sodium monouranate (Na2UO4) in Pbam, (100) facet, slab thickness = 11.4 Å | HISS+SOC | calculated direct band gap: 4.265 eV